DFT results

amorphous In-Ga-Zn oxide (In:Ga:Zn = 1:4:1), O atom (bonded to 3 Ga and 1 Zn; 2.67 Å from the defect) at interstitial H (charge +1; as a hydroxyl; nearest metals Ga at 2.3 Å, Zn at 2.5 Å, Ga at 2.5 Å, Ga at 2.5 Å and Zn at 2.8 Å) | LAK on r²SCAN geometries (remark: such values missed their lab check; a learned potential made the glass) | ¹⁷O quadrupole coupling constant (C_Q) 1.99 MHz
amorphous oxide of Ga and Zn in the atomic ratio 1:5, O atom (bonded to 4 Zn at 1.95 to 2.07 Å), defect-free quenched configuration #1 | r²SCAN with semicore states (remark: such values missed their lab check; a learned potential made the glass) | ¹⁷O quadrupole coupling constant (C_Q) -1.66 MHz
amorphous In-Ga-Zn oxide (In:Ga:Zn = 1:1:2), O atom (bonded to 2 In and 2 Zn; 2.66 Å from the defect) at an O vacancy (charge 0; the missing O was bonded to 3 In and 1 Zn; nearest metals In at 1.8 Å, Zn at 1.8 Å, In at 2.2 Å, In at 2.9 Å and Zn at 3.7 Å) | HSE06 on r²SCAN geometries (remark: such values missed their lab check; a learned potential made the glass) | ¹⁷O quadrupole coupling constant (C_Q) -3.50 MHz
amorphous InGaZnO4, O atom (bonded to 3 In and 1 Ga; 2.95 Å from the defect) at interstitial H (charge +1; as a hydroxyl; nearest metals Ga at 2.5 Å, Zn at 2.5 Å, Zn at 2.7 Å, Ga at 2.8 Å and Ga at 3.0 Å) | LAK on r²SCAN geometries (remark: such values missed their lab check; a learned potential made the glass; includes a lasting rearrangement of the glass) | ¹⁷O quadrupole coupling constant (C_Q) -2.16 MHz
amorphous oxide of In and Zn in the atomic ratio 1:1, O atom (bonded to 2 In and 1 Zn; to 2 In and 2 Zn without the defect; 2.16 Å from the defect) at an O vacancy (charge +2; the missing O was bonded to 3 In; nearest metals In at 1.9 Å, In at 2.1 Å, In at 2.6 Å, Zn at 2.9 Å and Zn at 3.3 Å) | HSE06 on r²SCAN geometries (remark: such values missed their lab check; a learned potential made the glass) | ¹⁷O quadrupole coupling constant (C_Q) 5.85 MHz
amorphous oxide with a metal composition of In:Ga:Zn = 1:3:2, O atom (bonded to 1 In, 1 Ga and 1 Zn at 1.87 to 2.10 Å), defect-free quenched configuration #3 | LAK on r²SCAN geometries (remark: such values missed their lab check; a learned potential made the glass) | ¹⁷O quadrupole coupling constant (C_Q) 4.09 MHz
amorphous In-Ga-Zn oxide (In:Ga:Zn = 5:1:6), O atom (bonded to 1 In and 2 Ga at 1.85 to 2.17 Å), defect-free, quenched sample 2 | r²SCAN with semicore states (remark: such values missed their lab check; a learned potential made the glass) | ¹⁷O quadrupole coupling constant (C_Q) 3.56 MHz
amorphous Ga2O3, O atom (bonded to 3 Ga; 3.32 Å from the defect) at an O vacancy (charge +2; the missing O was bonded to 3 Ga; nearest metals Ga at 1.9 Å, Ga at 2.1 Å, Ga at 2.3 Å, Ga at 3.0 Å and Ga at 3.1 Å) | HSE06 on r²SCAN geometries (remark: such values missed their lab check; a learned potential made the glass; includes a lasting rearrangement of the glass) | ¹⁷O quadrupole coupling constant (C_Q) 4.77 MHz
amorphous In-Ga-Zn oxide (In:Ga:Zn = 1:3:6), O atom (bonded to 1 In and 3 Zn; 3.92 Å from the defect) at interstitial H (charge +1; as a hydroxyl; nearest metals Zn at 2.5 Å, Zn at 2.5 Å, In at 2.7 Å, Ga at 2.9 Å and Zn at 3.0 Å) | r2SCAN meta-GGA (remark: such values missed their lab check; a learned potential made the glass; the structure isn't a minimum in HSE06) | ¹⁷O quadrupole coupling constant (C_Q) 2.61 MHz | quadrupolar asymmetry parameter η_Q 0.67
amorphous oxide with a metal composition of In:Ga:Zn = 1:1:4, O atom (bonded to 1 In and 3 Zn; 3.45 Å from the defect) at interstitial H (charge -1; as a hydroxyl; nearest metals In at 2.5 Å, Zn at 2.7 Å, Zn at 2.7 Å, Zn at 2.7 Å and Zn at 2.7 Å) | LAK on r²SCAN geometries (remark: such values missed their lab check; a learned potential made the glass; metals trap two of the electrons, and in HSE06 such forms are almost never as stable as charge +1; includes a lasting rearrangement of the glass) | ¹⁷O quadrupole coupling constant (C_Q) -2.59 MHz
amorphous oxide with a metal composition of In:Ga:Zn = 2:2:1, O atom (bonded to 2 In, 1 Ga and 1 Zn at 1.92 to 2.19 Å), defect-free quenched configuration #5 | r²SCAN with semicore states (remark: such values missed their lab check; a learned potential made the glass; the sign means little, as η is near 1) | ¹⁷O quadrupole coupling constant (C_Q) 1.86 MHz
amorphous In-Zn oxide (In:Zn = 2:1), O atom (bonded to 2 In and 1 Zn; 3.22 Å from the defect) at an O vacancy (charge +2; the missing O was bonded to 3 In and 1 Zn; nearest metals Zn at 1.9 Å, In at 2.1 Å, In at 2.4 Å, In at 2.9 Å and In at 3.3 Å) | HSE06 on r²SCAN geometries (remark: such values missed their lab check; a learned potential made the glass; includes a lasting rearrangement of the glass) | ¹⁷O quadrupole coupling constant (C_Q) 1.95 MHz
amorphous oxide of Ga and Zn in the atomic ratio 2:1, O atom (bonded to 3 Zn; to 1 Ga and 3 Zn without the defect; 2.40 Å from the defect) at an O vacancy (charge +2; the missing O was bonded to 2 Ga and 2 Zn; nearest metals Ga at 1.8 Å, Zn at 2.3 Å, Zn at 2.6 Å, Ga at 2.6 Å and Zn at 3.0 Å) | HSE06 on r²SCAN geometries (remark: such values missed their lab check; a learned potential made the glass; includes a lasting rearrangement of the glass) | ¹⁷O quadrupole coupling constant (C_Q) 5.26 MHz
amorphous oxide of In and Ga in the atomic ratio 3:1, O atom (bonded to 4 In at 2.14 to 2.30 Å), defect-free quenched configuration #2 | LAK on r²SCAN geometries (remark: such values missed their lab check; a learned potential made the glass) | ¹⁷O quadrupole coupling constant (C_Q) 2.28 MHz
amorphous In-Ga-Zn oxide (In:Ga:Zn = 2:3:1), O atom (bonded to 2 In, 1 Ga and 1 Zn; 2.80 Å from the defect) at an O vacancy holding one H (charge -1; as H on metal; the missing O was bonded to 1 In and 2 Ga; nearest metals Ga at 1.8 Å, Ga at 1.8 Å, In at 2.1 Å, Ga at 3.6 Å and Ga at 3.6 Å) | LAK on r²SCAN geometries (remark: such values missed their lab check; a learned potential made the glass; it may ionize in a larger cell; metals trap two of the electrons, and in HSE06 such forms are almost never as stable as charge +1) | ¹⁷O quadrupole coupling constant (C_Q) 2.75 MHz
amorphous In-Ga-Zn oxide (In:Ga:Zn = 3:2:1), O atom (bonded to 1 In and 2 Ga; 3.64 Å from the defect) at interstitial H (charge -1; as a hydroxyl; nearest metals Zn at 2.3 Å, Ga at 2.5 Å, In at 2.7 Å, In at 2.7 Å and In at 2.7 Å) | HSE06 on r²SCAN geometries (remark: such values missed their lab check; a learned potential made the glass; it may ionize in a larger cell; metals trap two of the electrons, and in HSE06 such forms are almost never as stable as charge +1; includes a lasting rearrangement of the glass) | ¹⁷O quadrupole coupling constant (C_Q) 3.60 MHz
amorphous In-Ga-Zn oxide (In:Ga:Zn = 10:1:1), O atom (bonded to 3 In and 1 Zn; 2.55 Å from the defect) at interstitial H (charge -1; as H on metal; nearest metals In at 1.9 Å, In at 1.9 Å, In at 2.4 Å, Zn at 2.7 Å and In at 3.0 Å) | HSE06 on r²SCAN geometries (remark: such values missed their lab check; a learned potential made the glass; usually not the lowest form at this charge) | ¹⁷O quadrupole coupling constant (C_Q) 2.22 MHz
amorphous oxide with a metal composition of In:Ga:Zn = 5:1:3, O atom (bonded to 2 In and 2 Zn at 2.05 to 2.19 Å), defect-free quenched configuration #1 | r2SCAN meta-GGA (remark: such values missed their lab check; a learned potential made the glass; the sign means little, as η is near 1) | ¹⁷O quadrupole coupling constant (C_Q) 2.45 MHz | quadrupolar asymmetry parameter η_Q 0.93
amorphous In-Ga-Zn oxide (In:Ga:Zn = 2:1:1), O atom (neighbours Zn at 1.82 Å (which has 3 O), In at 2.11 Å (6 O), In at 2.21 Å (5 O), In at 2.36 Å (5 O); 2.58 Å from the defect) at an O vacancy holding two H (charge 0; as two H on metals; the missing O was bonded to 3 In and 1 Zn; nearest metals In at 2.0 Å, In at 2.2 Å, In at 2.3 Å, Zn at 3.1 Å and Ga at 3.6 Å) | LAK on r²SCAN geometries (remark: such values missed their lab check; a learned potential made the glass; the sign means little, as η is near 1) | ¹⁷O quadrupole coupling constant (C_Q) -1.43 MHz | quadrupolar asymmetry parameter η_Q 0.95
amorphous oxide with a metal composition of In:Ga:Zn = 3:1:2, O atom (bonded to 1 In and 2 Zn at 1.89 to 2.06 Å), defect-free quenched configuration #1 | r2SCAN meta-GGA (remark: such values missed their lab check; a learned potential made the glass) | ¹⁷O quadrupole coupling constant (C_Q) 4.50 MHz | quadrupolar asymmetry parameter η_Q 0.68
amorphous oxide with a metal composition of In:Ga:Zn = 3:1:1, O atom (bonded to 1 In, 1 Ga and 1 Zn; 3.27 Å from the defect) at interstitial H (charge -1; as a hydroxyl; nearest metals Ga at 2.4 Å, Zn at 2.7 Å, Ga at 2.8 Å, Zn at 2.8 Å and Zn at 3.0 Å) | LAK on r²SCAN geometries (remark: such values missed their lab check; a learned potential made the glass; it may ionize in a larger cell; metals trap two of the electrons, and in HSE06 such forms are almost never as stable as charge +1; includes a lasting rearrangement of the glass) | ¹⁷O quadrupole coupling constant (C_Q) 5.09 MHz
amorphous oxide of In and Ga in the atomic ratio 1:5, O atom (bonded to 2 In and 2 Ga; 3.72 Å from the defect) at an O vacancy holding two H (charge +2; as one H on metal and a hydroxyl; the missing O was bonded to 1 In and 3 Ga; nearest metals Ga at 1.9 Å, Ga at 2.2 Å, Ga at 2.3 Å, In at 2.5 Å and Ga at 3.6 Å) | LAK on r²SCAN geometries (remark: such values missed their lab check; a learned potential made the glass) | ¹⁷O quadrupole coupling constant (C_Q) 2.07 MHz
amorphous oxide of In and Ga in the atomic ratio 2:1, O atom (bonded to 4 In; to 5 In without the defect; 2.92 Å from the defect) at interstitial H (charge -1; as a hydroxyl; nearest metals In at 2.4 Å, In at 2.6 Å, In at 2.7 Å, In at 2.8 Å and Ga at 3.1 Å) | LAK on r²SCAN geometries (remark: such values missed their lab check; a learned potential made the glass; metals trap two of the electrons, and in HSE06 such forms are almost never as stable as charge +1) | ¹⁷O quadrupole coupling constant (C_Q) -2.35 MHz
amorphous In2O3, O atom (bonded to 3 In; 3.28 Å from the defect) at interstitial H (charge -1; as a hydroxyl; nearest metals In at 2.5 Å, In at 2.5 Å, In at 2.6 Å, In at 2.8 Å and In at 2.8 Å) | r2SCAN meta-GGA (remark: such values missed their lab check; a learned potential made the glass; it may ionize in a larger cell; metals trap two of the electrons, and in HSE06 such forms are almost never as stable as charge +1; includes a lasting rearrangement of the glass) | ¹⁷O quadrupole coupling constant (C_Q) 4.03 MHz | quadrupolar asymmetry parameter η_Q 0.26